Calculated properties

- single Co atom adsorbed on suspended single-layer black phosphorus: dielectric-dependent range-separated hybrid r2SCAN (remark: the same atoms are lower as another defect; such values missed their lab check) (0/+) CTL above the VBM 1.05 eV, donor ionization energy (0/+) 1.10 eV, (+1/0) charge transition level relative to the vacuum level -4.71 eV, acceptor ionization energy (−/0) 1.85 eV, (−/0) CTL below the CBM 0.30 eV, (0/-1) charge transition level relative to the vacuum level -3.91 eV
- ZrB2 [P6/mmm], hydrogen trapped by the boron vacancy: RPBE on rescaled r2SCAN geometries (remark: not checked against measurements) log10 of the vacancy concentration per host atom required to trap 50% of the H at 100 °C -26.0, log10 of the vacancy concentration per host atom required to trap 50% of the H at 400 °C -14.8, log10 of the vacancy concentration per host atom required to trap 50% of the H at 800 °C -9.6
- charge-compensated Sr-doped tetragonal Hf0.25Zr0.75O2 (P42/nmc) with Sr on 3.12% of cation sites and vacancies on 1.56% of O sites, zero pressure, one Zr24Hf7SrO63 SQS: HSE06 (remark: not checked against measurements; the tetragonal cell is distorted, and is tetragonal only on average) calculated bandgap energy (counting any defect levels) 5.7 eV
- Al3Sc [Pm-3m], free-standing (111) slab, 0.71 nm thick,, 3 layers of atoms, upper face decorated with ordered chlorine adatoms (3.5 nm⁻²), J ∥ [1-21], T = 300 K: r2SCAN (remark: not checked against measurements) ballistic conductance per unit width at E − EF = -0.2 eV 3.05 G₀/nm, ballistic conductance per unit width at E − EF = -0.1 eV 2.39 G₀/nm, ballistic conductance per unit width at E − EF = +0.1 eV 3.38 G₀/nm, ballistic conductance per unit width at E − EF = +0.2 eV 3.52 G₀/nm
- polar orthorhombic (Pca21) HfO2 with La on 3.12% of the cation sites and Ta on 3.12% of the cation sites, stress-free, one quasi-random Hf30LaTaO64 cell, uniform polarization reversal with the polar and spacer layers swapping roles: LDA (remark: the same calculation in r2SCAN+rVV10 missed its lab check; another path to the same state is lower; real films switch at far lower fields) homogeneous-switching coercive field from the path's steepest slope, forward 19.0 MV/cm, intrinsic coercive field from the maximum slope of the switching path, backward 19.8 MV/cm
- bond scission of adsorbed CCO that gives C2* and O* on tungsten (110): rev-vdW-DF2 (remark: not checked against measurements) reaction energy E_rxn, non-interacting separate adsorbates -2.29 eV
- gas-phase reaction BCl2(NEt2) → BCl2(NHEt) + C2H4: ωB97M-V//PBE0-D3(BJ) (remark: not checked against measurements) enthalpy of reaction at 298 K 78.9 kJ/mol, ΔG (298 K, 1 bar) 26 kJ/mol, ΔG (500 K, 1 bar) -11 kJ/mol, ΔG (700 K, 1 bar) -47 kJ/mol
- InGaZnO4 [P2/m], N-on-O substitution complexed with a N-on-O substitution, cation-ordered phase, lowest-total-energy configuration at each defect charge: HSE06 (remark: the spin is unsure; the supercell may bias an open shell's anisotropy; not checked against measurements) strain derivative of the defect formation energy, dE_f/dε, for biaxial tension in the (001) plane, q = +2, EF at the VBM 22 meV/%, slope of defect formation energy vs. tensile strain, uniaxial stress along [100], charge +2, Fermi level at the valence band edge -16 meV/%
- Sr_Al at the 180° (10-10) domain wall in wurtzite AlN, IDB* (zigzag) domain wall, total defect charge q = -1, one per 93 Å² of wall area, no bowing or kinks during wall motion: LDA on r2SCAN+rVV10 geometries (remark: not checked against measurements; uncorrected for its images' field, which can attract the wall) barrier to the wall stepping through the defect in the more favourable direction 3.300 eV, domain-wall step barrier through the defect, harder direction 3.583 eV, overall energy barrier for the domain wall to pass the defect, easier direction 3.501 eV, overall energy barrier for the domain wall to pass the defect, harder direction 3.583 eV
- isolated slab with 4 metal-atom layers built from bulk ferroelectric Pca21 Hf0.5Zr0.5O2 in the (101) orientation, polar axis: c, ordering: alternate Hf and Zr planes, cell area: 37 Å², adsorbed per face: 3 H2O/cell, positive-to-negative face transfer: 1 H⁺/cell: LDA on r2SCAN+rVV10 geometries (remark: not checked against measurements) surface energy per unit area (mean of both faces, relative to the crystal and free H2O at 0 K) -0.4 J/m², energy above the monoclinic bulk (space group P21/c), with H2O referenced to the free molecule at 0 K -214.0 meV per cation, parent-crystal ΔE vs. bulk monoclinic (P21/c) 43.3 meV per cation, change in total energy per cell when the adsorbate-free film takes up H2O (negative if stabilizing) -10.863 eV
- reaction Cu(CH3N(CH3)CH2CH(CH2)O)(dmap)* → Cu(dmap)* + CH3N(CH3)CH2CH(CH2)O* on Al-terminated θ-CuAl2(001), dmap: 1-dimethylamino-2-propoxide: RPBE//rev-vdW-DF2 (remark: a bond is so stretched that an adsorbate may be little more than its pieces; the barrier may be too low, as DFT didn't follow the whole path; the top lies below the separated reactants or products) activation energy from the adsorbed reactant -0.09 eV
- OH⁻ attack on a SiF3-SnH3 cluster representing SiGeSn with Si–Sn bond rupture in aqueous medium, associative attack at 1 molar etchant, with 3 more water molecules included explicitly: PBE0-D3(BJ)/SMD//B3LYP-D4 (remark: this method missed its lab check) G_rel of the reactant complex (RC) at 25 °C, with the infinitely separated reactants set to zero 37.8 kJ/mol, Gibbs free energy of the first intermediate (adduct) relative to the separated reactants at 25 °C -61.8 kJ/mol, ΔG‡(TS2) with respect to the separated reactants for Si–Sn bond scission at 25 °C -46.0 kJ/mol, ΔG of the second intermediate vs. separated reactants (bond broken, new group bound to the center, 25 °C) -69.4 kJ/mol, ΔG(TS3, Si–O formation) vs. separated reactants at 25 °C -61.4 kJ/mol, G(Int3) − G(separated reactants) at 25 °C (Int3: bond cleaved, new group on the centre) -76.2 kJ/mol